Computed values

PBE predicts that the (100) surface of orthorhombic Bi2Se3 [Pnma] (17.5 Å film) has a theoretical minimum vertical band gap of 1.006 eV. Experimentally, bulk Bi2Se3 (rhombohedral, R-3m) has a band gap of 0.3 eV (single crystal).
PBEsol predicts that a neutral Ga-on-Sb antisite in GaSb [P3m1] (36-atom cell, Sb-rich) (remark: doubtful) has a defect formation enthalpy ΔH_f of 1.20 eV.